DFT results

Si1 Te2 [P21/c] was studied in r2SCAN+rVV10, where its K_0 equals 15 GPa.
Within DFT-r2SCAN, Ca2Ni2Sn [C2/c] is found to have a L* of 79, a CIELAB red-green coordinate a* of -1, a b* of 8 and a CIE 1976 a,b chroma of 8.